Computed values

Al₂GeS₄ (P31m), (0001) face | r2SCAN+rVV10 (remark: from the mean of two unlike faces) | IE (semilocal DFT): 4.80 eV | depth of the conduction band minimum below the vacuum level in semilocal DFT: 3.36 eV